Simulation summary

TaS$_{2}$H [R3m] | rev-vdW-DF2 | mean electron mass: 0.66 electron masses
Zn2OSe [I-42d] | DFT (r2SCAN) | mean electron mass: 0.13 electron masses
CaMg$_{3}$O$_{12}$ [C2] | DFT-PBEsol | mean electron mass: 1.53 electron masses
Ge$_{2}$N$_{2}$S [Cmc2$_{1}$] | DFT-PBEsol | mean electron mass: 0.32 electron masses
LiAgMoO4 [I-4] | hybrid DFT (HSE06) | mean electron mass: 0.90 electron masses
CuBiSF$_{2}$ [Cmcm] | vdW-DF-cx (remark: doubtful: it relaxed to a cell whose proportions differ from the given one's by over 8%) | mean electron mass: 0.41 electron masses
In$_{4}$Al$_{4}$PNAs$_{6}$ [I-42m] | DFT (r2SCAN) | mean electron mass: 0.09 electron masses
TlCdFBr$_{2}$ [P2$_{1}$/m] | rev-vdW-DF2 | mean electron mass: 0.53 electron masses